Task: estimate the PBE result for CoMnCs4S4 (I222).
Answer: transverse speed of sound in a polycrystal 1.462 km/s and elastic Debye temperature 153.7 K

Q: What does MACE-MPA-0 (machine-learned potential) give for WNbTa2O8 (P-1) (remark: doubtful: it relaxed to a cell whose proportions differ from the given one's by over 8%)?
A: The transverse speed of sound in a polycrystal is 2.557 km/s and the elastic Debye temperature is 371.1 K.

Task: estimate the MACE-MPA-0 (machine-learned potential) result for TiGeAs2O (P21) (remark: doubtful: it relaxed to a cell whose proportions differ from the given one's by over 8%).
Answer: transverse speed of sound in a polycrystal 1.662 km/s and elastic Debye temperature 194.2 K

Q: What does SevenNet-l3i5 (machine-learned potential) give for Hg2ZnCdTe4 (I-42m)?
A: The transverse speed of sound in a polycrystal is 1.444 km/s and the elastic Debye temperature is 147.7 K.

Q: What does PET-MAD-S 1.6 (machine-learned potential) give for ordered Al0.5Ga0.5P (P-4m2)?
A: The transverse speed of sound in a polycrystal is 3.859 km/s and the elastic Debye temperature is 466.8 K.

Q: What does MACE-MPA-0 (machine-learned potential) give for Al2CdSO3 (R-3m)?
A: The transverse speed of sound in a polycrystal is 3.101 km/s and the elastic Debye temperature is 447.5 K.

Q: What does MACE-MPA-0 (machine-learned potential) give for Sr3BaO2I4 (Cm)?
A: The transverse speed of sound in a polycrystal is 1.313 km/s and the elastic Debye temperature is 135.8 K.

Q: What does MACE-MPA-0 (machine-learned potential) give for Sn4S5TeSe2 (Cm)?
A: The transverse speed of sound in a polycrystal is 2.086 km/s and the elastic Debye temperature is 231.7 K.

Task: estimate the PET-MAD-S 1.6 (machine-learned potential) result for GaInTe5 (I-4).
Answer: transverse speed of sound in a polycrystal 1.585 km/s and elastic Debye temperature 160.0 K

Task: estimate the r2SCAN+D3(BJ)-ATM result for LaSiGeTaO8 (I-4m2).
Answer: transverse speed of sound in a polycrystal 3.523 km/s and elastic Debye temperature 511.8 K

Task: estimate the MACE-MPA-0 (machine-learned potential) result for Al2InLuO6 (R3).
Answer: transverse speed of sound in a polycrystal 3.574 km/s and elastic Debye temperature 539.8 K

Q: What does RPBE give for ordered Mg0.75Cd0.25O (P-43m)?
A: The transverse speed of sound in a polycrystal is 2.996 km/s and the elastic Debye temperature is 416.2 K.